Ba1 C2 Ir1 Rh1 in I-4m2, tetragonal | LDA (VWN) | density of electronic states g(E) within roughly 0.2 eV on either side of the Fermi level: 0.212 states/eV per atom
Ga1 Ni1 V4 in Cmmm, orthorhombic | PBEsol | density of electronic states g(E) within roughly 0.2 eV on either side of the Fermi level: 1.512 states/eV per atom | orientationally averaged unscreened plasma frequency: 3.090 eV | ρ × λ (directional average): 10.36 10⁻¹⁶ Ω m²
Al3Ga in Pm-3m | r2SCAN | density of electronic states g(E) within roughly 0.2 eV on either side of the Fermi level: 0.361 states/eV per atom | average band velocity magnitude at E_F: 12.83 10⁵ m/s | arithmetic mean of the Voigt and Reuss shear moduli: 19.39 GPa | VRH-averaged elastic modulus E: 53.95 GPa | C11: 100.0 GPa | C12: 73.70 GPa
Hf1 Sc1 Zn2 in Fm-3m, cubic, on the lattice of HfTiZn2 | HSE06 | density of electronic states g(E) within roughly 0.2 eV on either side of the Fermi level: 0.527 states/eV per atom | average band velocity magnitude at E_F: 3.850 10⁵ m/s
AlAgCu2 in P2/m, on the lattice of NiAgCu2 | LDA | density of electronic states g(E) within roughly 0.2 eV on either side of the Fermi level: 0.276 states/eV per atom | average band velocity magnitude at E_F: 9.243 10⁵ m/s
FeNbF6 in Fm-3m, -1% biaxial strain in the (001) plane | PBEsol+SOC | density of electronic states g(E) within roughly 0.2 eV on either side of the Fermi level: 0.580 states/eV per atom | largest local magnetic moment (spin contribution): 3.572 μB | maximum on-site orbital magnetic moment (absolute value): 0.100 μB
B2 V3 in P4/mbm, tetragonal | r2SCAN+SOC | density of electronic states g(E) within roughly 0.2 eV on either side of the Fermi level: 0.330 states/eV per atom
W2Si in I4/mcm | r2SCAN | density of electronic states g(E) within roughly 0.2 eV on either side of the Fermi level: 0.562 states/eV per atom